First-principles data

compound & system & theory & remark & result \\
\hline
I4/m CsAgO(110) on I$\bar{4}$2d AgAlTe$_2$(101) & - & r²SCAN+rVV10 & - & work of separation W$_{sep}$ 0.92 J m-2; shortest nearest-neighbor distance across the interface 1.74 Å; interface dipole -3.69 eV \\
Fm$\bar{3}$m HoS(100) on R$\bar{3}$m RbHoS$_2$(10$\bar{1}$1) & - & r²SCAN+rVV10 & this method failed a lab check: work of separation & work of separation W$_{sep}$ 0.49 J m-2 \\
film of Pm$\bar{3}$m YMg(110) on Fdd2 Sr$_3$P$_4$(010) & - & r²SCAN+rVV10 with HSE06 band edges & this method failed a lab check: a barrier's change between two metals on one substrate & n-SBH 0.20 eV; p-SBH 1.30 eV \\
P6$_3$/mmc NiSb(10$\bar{1}$1) on P$\bar{3}$m1 SrZn$_2$As$_2$(0001) & - & r²SCAN+rVV10 & - & shortest nearest-neighbor distance across the interface 2.32 Å; interface dipole -0.02 eV \\
In0.75Al0.25As0.4375P0.5625/MgS0.3125Se0.5625Te0.125 on InP(110) & - & HSE06 with spin–orbit coupling & - & valence band lineup (first layer measured from the second layer) 1.165 eV; calculated bandgap of the first layer 1.404 eV; calculated bandgap of the second layer 3.104 eV \\
PtSe$_2$ monolayer/graphite interface & - & r²SCAN+rVV10 & - & work per unit area to rigidly separate the interface 0.303 J m-2; vertical separation d$_z$ at the interface 3.447 Å; contact work function 4.321 eV; vacuum level change (sheet-covered minus bare surface) 0.325 eV \\
Mo$_3$Si/Si(110) Schottky contact, with B segregation & - & r2SCAN & - & specific interfacial energy 1.22 J m-2 \\
Ga(010)–Al$_2$O$_3$(0001) (corundum type) interface & - & r²SCAN+rVV10 & - & film–substrate separation 2.23 Å \\
P$\bar{4}$m2 Si$_3$Ge(112) [diamond structure (110)] on F$\bar{4}$3m NbRuSb(110) & - & r²SCAN+rVV10 & - & work of separation W$_{sep}$ 2.54 J m-2; shortest nearest-neighbor distance across the interface 2.44 Å \\
Fm-3m HfO2(111) on Fm-3m ZrO2(111) & - & r²SCAN+rVV10 & - & work of separation W$_{sep}$ 2.68 J m-2; shortest nearest-neighbor distance across the interface 2.17 Å; interface dipole 0.21 eV \\
MgS0.8125Se0.1875/AlAs0.9375Sb0.0625 on AlAs0.9375Sb0.0625(110) & - & HSE06 with spin–orbit coupling & this method failed a lab check: barrier for electrons & conduction band lineup (second layer measured from the first layer) -0.108 eV \\
SnO in bilayer form & - & r²SCAN+rVV10 & this method failed a lab check: normal stiffness & normal stiffness per unit area 84.5 GPa/nm \\
film of Cmcm HfGe$_2$(010) on I4/m Ba$_2$CaWO$_6$(110) & - & r²SCAN+rVV10 with HSE06 band edges & this method failed a lab check: a barrier's change between two metals on one substrate & n-SBH 0.67 eV; p-SBH 3.57 eV \\
NiGe(010)/Ge(001) interface with Sc substituted for Ni & 1.55×10¹⁴ per cm² & HSE06 & another sort of site lies lower; a lone dopant may differ; an idealized interface; the same calculation in r2SCAN failed its lab check & energy at the Ni site in the second atomic layer of NiGe relative to the main interface site 0.00 eV; energy at the Ge site in the second atomic layer of NiGe relative to the main interface site -0.14 eV; energy for Ni-site substitution in the NiGe interior with respect to the main interfacial site 1.45 eV \\
ScCu$_2$Ga/α-Ga$_2$O$_3$(0001) Schottky contact & - & r2SCAN & - & specific interfacial energy -1.74 J m-2 \\
film of I4/mmm TiAl$_3$(112) on P6$_3$mc BeO(10$\bar{1}$0) & - & r²SCAN+rVV10 with HSE06 band edges & this method failed a lab check: a barrier's change between two metals on one substrate & n-SBH 4.71 eV; p-SBH 4.88 eV \\